DFT results

We ran r2SCAN on tetragonal Al₄Au₂LaSi (P4/nmm, no. 129) and found that its magnitude of the Al quadrupole coupling constant is 5.28 MHz, its highest ν_NQR(Al) is 1.51 MHz, its electric field gradient V_zz at Si is -0.75 ×10²¹ V/m² and its electric field gradient asymmetry η at the silicon nucleus is 0.00.
We ran r2SCAN on orthorhombic Rh₈HfSb₂ (Immm, no. 71) and found that its magnitude of the Sb quadrupole coupling constant is 56.5 MHz and its highest ν_NQR(Sb) is 16.9 MHz.
We ran r2SCAN on tetragonal CrZrB (P4/nmm, no. 129) and found that its magnitude of the Cr quadrupole coupling constant is 7.81 MHz, its highest ν_NQR(Cr) is 3.90 MHz, its electric field gradient V_zz at B is -0.07 ×10²¹ V/m², its electric field gradient asymmetry η at the boron nucleus is 0.00, its magnitude of the B quadrupole coupling constant is 0.066 MHz and its highest ν_NQR(B) is 0.033 MHz.
When Sr2BiNbO6 (P4mm) is calculated with r2SCAN, the magnitude of the Bi quadrupole coupling constant is 357 MHz, the highest ν_NQR(Bi) is 59.6 MHz, the electric field gradient V_zz at Nb is 12.1 ×10²¹ V/m², the electric field gradient asymmetry η at the niobium nucleus is 0.00, the magnitude of the Nb quadrupole coupling constant is 93.9 MHz and the highest ν_NQR(Nb) is 15.7 MHz.
When hexagonal CoSc₆Sb₂ (P6̄2m, no. 189) is calculated with r2SCAN, the magnitude of the Sb quadrupole coupling constant is 16.5 MHz and the highest ν_NQR(Sb) is 4.95 MHz.
When La2ZrPt3Ge4 (P-4m2) is calculated with r2SCAN, the magnitude of the Zr quadrupole coupling constant is 6.40 MHz and the highest ν_NQR(Zr) is 1.92 MHz.
We ran r2SCAN+U on rhombohedral TiMnBi₂O₆ (R3, no. 146) and found that its magnitude of the Ti quadrupole coupling constant is 17.1 MHz and its highest ν_NQR(Ti) is 3.66 MHz.
We ran r2SCAN on tetragonal ZnRu₅Sc₂B₂ (P4/mbm, no. 127) and found that its magnitude of the Zn quadrupole coupling constant is 1.89 MHz, its highest ν_NQR(Zn) is 0.568 MHz, its electric field gradient V_zz at B is 0.26 ×10²¹ V/m², its electric field gradient asymmetry η at the boron nucleus is 0.24, its magnitude of the B quadrupole coupling constant is 0.259 MHz and its highest ν_NQR(B) is 0.131 MHz.
We ran r2SCAN+rVV10 on CsZn2ScBr8 (R-3) and found that its magnitude of the Zn quadrupole coupling constant is 11.8 MHz, its highest ν_NQR(Zn) is 3.53 MHz, its electric field gradient V_zz at Sc is -0.168 ×10²¹ V/m², its electric field gradient asymmetry η at the scandium nucleus is 0.00, its magnitude of the Sc quadrupole coupling constant is 0.893 MHz and its highest ν_NQR(Sc) is 0.191 MHz.
We ran r2SCAN+rVV10 on tetragonal Mg(ClO₂)₂·6H₂O (P4₂/nmc, no. 137) and found that its magnitude of the Cl quadrupole coupling constant is 107 MHz and its highest ν_NQR(Cl) is 55.4 MHz.
When monoclinic ZrCr₂Ba₃O₉ (C2, no. 5) is calculated with r2SCAN+U, the magnitude of the Zr quadrupole coupling constant is 8.26 MHz and the highest ν_NQR(Zr) is 2.42 MHz.
When tetragonal Sn₄CuNi₃Sr₂ (P4̄m2, no. 115) is calculated with r2SCAN, the magnitude of the Cu quadrupole coupling constant is 6.04 MHz and the highest ν_NQR(Cu) is 3.02 MHz.
We ran r2SCAN on monoclinic Pt₈Ni₂Ti (C2/m, no. 12) and found that its magnitude of the Ni quadrupole coupling constant is 17.3 MHz and its highest ν_NQR(Ni) is 9.00 MHz.
We ran r2SCAN on orthorhombic InMgY₃ (Cmcm, no. 63) and found that its magnitude of the In quadrupole coupling constant is 3.42 MHz and its highest ν_NQR(In) is 0.540 MHz.
We ran r2SCAN+rVV10 on monoclinic ThAu₂K₂Se₄ (C2/m, no. 12) and found that its magnitude of the Th quadrupole coupling constant is 1186 MHz and its highest ν_NQR(Th) is 330 MHz.
When K2In3GaI6 (C2/m) is calculated with r2SCAN+rVV10, the magnitude of the Ga quadrupole coupling constant is 4.59 MHz and the highest ν_NQR(Ga) is 2.32 MHz.
We ran r2SCAN on tetragonal AlAuZr₂ (I4/mmm, no. 139) and found that its magnitude of the Al quadrupole coupling constant is 11.5 MHz and its highest ν_NQR(Al) is 3.44 MHz.
When tetragonal InLiBr₄ (P4̄2c, no. 112) is calculated with r2SCAN+rVV10, the magnitude of the In quadrupole coupling constant is 6.95 MHz, the highest ν_NQR(In) is 1.09 MHz, the electric field gradient V_zz at Br is 36.0 ×10²¹ V/m², the electric field gradient asymmetry η at the bromine nucleus is 0.28, the magnitude of the Br quadrupole coupling constant is 268 MHz and the highest ν_NQR(Br) is 136 MHz.
We ran r2SCAN+rVV10 on orthorhombic AlKSb₄ (Pnma, no. 62) and found that its magnitude of the Al quadrupole coupling constant is 0.767 MHz and its highest ν_NQR(Al) is 0.228 MHz.
We ran r2SCAN on orthorhombic Cu₂CaP₄ (Fddd, no. 70) and found that its magnitude of the Cu quadrupole coupling constant is 9.94 MHz, its highest ν_NQR(Cu) is 5.41 MHz, its electric field gradient V_zz at P is -9.59 ×10²¹ V/m² and its electric field gradient asymmetry η at the phosphorus nucleus is 0.79.
We ran r2SCAN+rVV10 on orthorhombic ThBa₂S₄ (Pbam, no. 55) and found that its magnitude of the Th quadrupole coupling constant is 2037 MHz and its highest ν_NQR(Th) is 570 MHz.
We ran r2SCAN on monoclinic CuLaTeS (P2₁/c, no. 14) and found that its magnitude of the S quadrupole coupling constant is 6.08 MHz and its highest ν_NQR(S) is 3.17 MHz.
When tetragonal BiGa₃Pt₄La₂ (P4̄m2, no. 115) is calculated with r2SCAN, the magnitude of the Bi quadrupole coupling constant is 283 MHz and the highest ν_NQR(Bi) is 47.2 MHz.
When rhombohedral LuCoC₂O₆ (R3̄, no. 148) is calculated with r2SCAN+U, the magnitude of the Co quadrupole coupling constant is 0.153 MHz, the highest ν_NQR(Co) is 0.031 MHz, the electric field gradient V_zz at C is 2.74 ×10²¹ V/m², the electric field gradient asymmetry η at the carbon nucleus is 0.00, the electric field gradient V_zz at O is 12.2 ×10²¹ V/m² and the electric field gradient asymmetry η at the oxygen nucleus is 0.89.